Simulation summary

- Y2SSe2 in Immm, no. 71: PET-OMat-S (machine-learned potential) lowest optical phonon frequency at Γ (imaginary shown as negative) 84.20 cm⁻¹
- CaBa5 in P-62m, no. 189, (10-10)-oriented surface, 19.1 Å thick: HSE (remark: doubtful: it includes the strain energy of another functional's geometry) surface formation energy 0.33 J/m^2
- B20 nickel monosilicide in P213, no. 198, (001)-oriented surface, 8.9 Å thick: optPBE-vdW electronic density of states near the Fermi level (within about 0.2 eV) 0.347 states/eV per atom
- SnNi2Nb, (110) surface slab, approx. thickness 11 Å, Al instead of the outermost Sn: r²SCAN electronic density of states near the Fermi level (within about 0.2 eV) 0.640 states/eV per atom
- Y3Pt8Cu in P1, neutral Pt vacancy (site 4 of 4), 36-atom cell, from the pure elements: r²SCAN ΔE_f 2.02 eV
- AlAuV4C2 in P-6m2, no. 187, neutral Vac_C, vs. pure elements, 32 atoms/cell: PET-OMat-S (machine-learned potential) ΔE_f 2.72 eV
- GaAlBAs3 in Imm2: SCAN (remark: doubtful: it includes the strain energy of another functional's geometry) E_f -0.18 eV atom⁻¹
- Ga4Ir5Ru in P4/mmm, no. 123, (110)-oriented surface, 8.0 Å thick: GGA-PBEsol E_vac − E_F 5.01 eV